Simulation summary

Crystal; Space group; Functional; Result
BaInAsO; No. 26; HSE06; theoretical band gap 1.1 eV
Y2Cu3In5; No. 72; r²SCAN; "mean Bader charge (Y) 1.65 e; mean Bader charge (Cu) -0.59 e; mean Bader charge (In) -0.31 e"
Ti6RhGa; Amm2; r²SCAN; bulk modulus 129 GPa
C13H9FN4O4; No. 2; r²SCAN+rVV10; "electron mass (at 12° from [110]) 5.0 m_e; electron mass (at 6° from [1−10]) 7.8 m_e; electron mass (at 7° from the normal to the ab plane) 37 m_e"
Sr2Mg4AgAu3; No. 115; r²SCAN; "absorption of a small sphere in water (400 to 700 nm) 26 μm²/μm³; absorption of a small sphere in water (700 to 1350 nm) 3.3 μm²/μm³"
Ba2Pt4Ga3Bi; No. 115; r²SCAN; "electrons per atom (filled shells, Ba 5p) 5.9; band centre from the Fermi level (filled shells, Ba 5p) -13.29 eV; electrons per atom (filled shells, Pt 5d) 9.1; band centre from the Fermi level (filled shells, Pt 5d) -3.15 eV; electrons per atom (filled shells, Ga 4s) 1.4; band centre from the Fermi level (filled shells, Ga 4s) -6.36 eV"
GdMg2; No. 227; r²SCAN; "states at the Fermi level per eV per atom of its element (Gd 5d) 1.39; states at the Fermi level per eV per atom of its element (Gd 4f) 0.031"
C12H8CdN8S2; No. 2; r²SCAN+rVV10; "shear modulus 9.5 GPa; Young's modulus 24.0 GPa; Poisson ratio 0.27; density 2.05 g/cm³; hydrostatic bulk modulus 13.9 GPa; universal anisotropy index 5.4"